Simulation summary

[DFT-HSE06] MnCo2Ge (Fm-3m): density of states within about 0.4 eV of the Fermi energy = 0.485 states/eV per atom, spin polarization ratio near the Fermi energy = -32.78 %, largest single-site spin moment (m_max) = 3.666 Bohr magnetons; vs expt.: ordered moment 3.61 μB (for Mn, spin moment, neutron scattering)
[AM05] Sr2In (I4/mmm), neutral In monovacancy, 27-atom cell: density of states within about 0.4 eV of the Fermi energy = 0.799 states/eV per atom
[DFT-HSE06] CaMg2Cu4 (I4/mmm), neutral Ca-on-Mg antisite, 28-atom cell: density of states within about 0.4 eV of the Fermi energy = 0.327 states/eV per atom
[TASK] Fe2PtNi2 (P4mm): density of states within about 0.4 eV of the Fermi energy = 0.769 states/eV per atom, spin polarization ratio near the Fermi energy = -59.35 %, largest single-site spin moment (m_max) = 3.210 Bohr magnetons
[DFT-r2SCAN] AuCu3Al2 (C2/c): density of states within about 0.4 eV of the Fermi energy = 0.205 states/eV per atom
[BEEF-vdW] NbFeIrNi (Pmmm), Pt substituting for Ni, 1 in 8: density of states within about 0.4 eV of the Fermi energy = 0.618 states/eV per atom, spin polarization ratio near the Fermi energy = -46.02 %, net spin magnetisation per cell = 13.54 Bohr magnetons, largest single-site spin moment (m_max) = 2.044 Bohr magnetons
[DFT (LDA)] γ-Nb4N3: density of states within about 0.4 eV of the Fermi energy = 0.411 states/eV per atom
[optB86b-vdW] Ti3Sn (Pm-3m), Ga substituting for Sn, 1 in 8: density of states within about 0.4 eV of the Fermi energy = 1.489 states/eV per atom
[DFT-r2SCAN] Sr2Au2Sb (Immm), Bi substituting for Sb, 16.7% Bi: density of states within about 0.4 eV of the Fermi energy = 0.417 states/eV per atom
[DFT-r2SCAN] Ca2GaAl2 (C2/m), neutral Al monovacancy (4-fold site), 30-atom cell: density of states within about 0.4 eV of the Fermi energy = 0.466 states/eV per atom
[DFT-HSE06] CaIrNi (C2/m), neutral Ca monovacancy, 36-atom cell: density of states within about 0.4 eV of the Fermi energy = 0.455 states/eV per atom
[DFT-HSE06] Ba2Au2Al6Si3 (I4mm), Fe substituting for Al (next to 1 Al and 4 Au), 1 in 12: density of states within about 0.4 eV of the Fermi energy = 0.270 states/eV per atom, spin polarization ratio near the Fermi energy = 1.35 %, net spin magnetisation per cell = 3.533 Bohr magnetons, largest single-site spin moment (m_max) = 3.598 Bohr magnetons
[MS-PBEl] Zr2VCo3 (R-3m): density of states within about 0.4 eV of the Fermi energy = 0.890 states/eV per atom
[DFT-HSE06] La2Au4GaGe3 (C222), Si substituting for Ge (4-fold site), 1 in 9: density of states within about 0.4 eV of the Fermi energy = 0.292 states/eV per atom
[DFT (LDA)] Zr2MoWSi2 (C2/m): density of states within about 0.4 eV of the Fermi energy = 0.536 states/eV per atom
[rMS-RPBEl] PdF2 (Pa-3), Sb substituting for Pd, 1 in 8: density of states within about 0.4 eV of the Fermi energy = 0.468 states/eV per atom
[DFT-r2SCAN] TiNbCo4Ag2 (P-4m2), neutral Ti monovacancy, 32-atom cell (remark: doubtful): density of states within about 0.4 eV of the Fermi energy = 0.682 states/eV per atom, spin polarization ratio near the Fermi energy = -36.39 %, net spin magnetisation per cell = 6.849 Bohr magnetons, largest single-site spin moment (m_max) = 1.463 Bohr magnetons
[r2SCAN+rVV10+SOC] Zr3Pd2Zn7 (C2/m), neutral Pd monovacancy, 36-atom cell: density of states within about 0.4 eV of the Fermi energy = 0.757 states/eV per atom
[vdW-DF-cx] Sr8Pd5Au (I-4), Ag substituting for Pd (site 1 of 2), 20% Ag: density of states within about 0.4 eV of the Fermi energy = 0.479 states/eV per atom
[DFT-r2SCAN] ordered Mg3Ga0.5Al0.5 (P4/mmm), neutral Ga-on-Al antisite, 64-atom cell (remark: doubtful): density of states within about 0.4 eV of the Fermi energy = 0.349 states/eV per atom
[r2SCAN+rVV10] Ti2Ni (Fd-3m), Hf substituting for Ti (6-fold site), 1 in 16: density of states within about 0.4 eV of the Fermi energy = 1.171 states/eV per atom
[DFT-HSE06] Ta3Ru (Pm-3n), Mn substituting for Ru, 1 in 8: density of states within about 0.4 eV of the Fermi energy = 0.495 states/eV per atom
[WC] SnGeSi (P-3m1), neutral Sn-on-Si antisite, 24-atom cell: density of states within about 0.4 eV of the Fermi energy = 0.211 states/eV per atom
[DFT-r2SCAN] TaMo3Ge7Si (Pm), Hf substituting for Mo (next to 9 Ge), 1 in 6: density of states within about 0.4 eV of the Fermi energy = 0.322 states/eV per atom
[r2SCAN-L] BaSrCu3O5 (Amm2): density of states within about 0.4 eV of the Fermi energy = 0.277 states/eV per atom
[DFT-PBEsol] Ca2IrPt3Al4 (C222): density of states within about 0.4 eV of the Fermi energy = 0.421 states/eV per atom
[r2SCAN-L] La2Au3Zn4Ga (P-4m2), neutral Au monovacancy (4-fold site), 30-atom cell: density of states within about 0.4 eV of the Fermi energy = 0.610 states/eV per atom
[HISS] Ni3Sn (P6_3/mmc), Fe substituting for Sn, 1 in 6: density of states within about 0.4 eV of the Fermi energy = 0.256 states/eV per atom, spin polarization ratio near the Fermi energy = 0.19 %, net spin magnetisation per cell = 14.83 Bohr magnetons, largest single-site spin moment (m_max) = 3.541 Bohr magnetons
[DFT-HSE06] NiHfP2 (P4/nmm) (remark: doubtful: the average over energy may be far from the value at the Fermi level itself, and can even change the other way): density of states within about 0.4 eV of the Fermi energy = 0.260 states/eV per atom
[HISS] Ba3MgO (Pm-3m), neutral Mg vacancy, 40-atom cell: density of states within about 0.4 eV of the Fermi energy = 0.698 states/eV per atom
[vdW-DF-C09] fluorite-type PtAl2 (Fm-3m), Li substituting for Al, 1 in 16: density of states within about 0.4 eV of the Fermi energy = 0.390 states/eV per atom
[DFT-HSE06] BaCu2Al3 (Cmcm): density of states within about 0.4 eV of the Fermi energy = 0.220 states/eV per atom